DFT results

Formula, System, Method, Remark, ¹⁷O C_Q [MHz]
amorphous InGaZnO4 with a low mass density of 5.24 g cm⁻³, "O atom (bonded to 2 In and 2 Zn; 2.90 Å from the defect) at an O vacancy (charge 0; the missing O was bonded to 2 In and 1 Zn; nearest metals In at 1.6 Å, In at 1.7 Å, Zn at 2.2 Å, Ga at 3.2 Å and Zn at 3.3 Å)", LAK on r2SCAN geometries, such values missed their lab check; a learned potential made the glass, -1.61